Computed values

Crystal  Case  Theory  Remark  ¹⁷O NMR quadrupolar coupling parameter C_Q [MHz]
a-InGaZnO4  O atom (bonded to 1 In and 3 Ga; 3.09 Å from the defect) at interstitial H (charge -1; as H on metal; nearest metals Ga at 1.6 Å, Zn at 1.8 Å, Zn at 2.9 Å, Ga at 3.1 Å and Zn at 3.5 Å)  LAK on r2SCAN geometries  such values missed their lab check; a learned potential made the glass; usually not the lowest form at this charge; includes a lasting rearrangement of the glass; the sign means little, as η is near 1  -2.54